DFT results

According to r2SCAN with spin–orbit coupling, Rb2TiSeS2 (Cmcm) has a spin-splitting energy ΔE (VB) of 0.00 meV, a valence-band linear Rashba/Dresselhaus spin-splitting coefficient of 0.00 eV Å, a spin splitting ΔCB of 0.00 meV and a k-linear conduction-band spin-splitting coefficient of 0.00 eV Å. At the r2SCAN with spin–orbit coupling level, Mg₂Rb₂O₃ (P2₁/c) shows a spin-splitting energy ΔE (VB) of 0.00 meV, a valence-band linear Rashba/Dresselhaus spin-splitting coefficient of 0.00 eV Å, a spin splitting ΔCB of 0.00 meV and a k-linear conduction-band spin-splitting coefficient of 0.00 eV Å.